According to PBEsol on HSE06 geometries, a Cr interstitial defect (Cr_{i}) in diamond cubic silicon (charge +1, spin 5/2, about Td symmetry, nucleus: Si with 4 Si at 2.35 to 2.36 Å, 5.95 Å from the atom with the most spin, mean of 12 alike) (remark: the isotropic part lacks core polarization) has an isotropic part of the ²⁹Si hyperfine tensor of -1.93 MHz and a ²⁹Si anisotropic HFCC A_aniso (A∥ = A_iso + 2A_aniso) of -0.21 MHz.
According to DD-PBE0 on HSE06 geometries, W on Si's site in 4H-SiC [P63mc] (4H polytype, charge 0, spin 1, on the quasi-cubic site of Si, about C3v symmetry, nucleus: Si with 4 C at 1.87 to 1.91 Å, 3.03 Å from the atom with the most spin, mean of 3 alike) (remark: the isotropic part lacks core polarization) has an isotropic part of the ²⁹Si hyperfine tensor of -35.8 MHz and a ²⁹Si anisotropic HFCC A_aniso (A∥ = A_iso + 2A_aniso) of -1.46 MHz.